First-principles data

compound	case	method	remark	Hf 4f7/2 binding energy (referenced to the vacuum level of the adsorbate-free surface, calibrated to one measured line) [eV]
bare m-HfO<sub>2</sub>(001) surface	surface Hf atom (bonded to 6 O; 0.8 Å below the adsorbate-free surface's top heavy atom) beside reacted HF (split into F (on Hf) and H (on O)), surface coverage 0.95 nm⁻²	r2SCAN ΔSCF on r2SCAN+rVV10 geometries	its lab check passed, but had no case like this; the surface is metastable, as it has a lower form; its calibration, in a metal, may not carry over; other products may be lower; less sure for a transition metal in a compound	22.20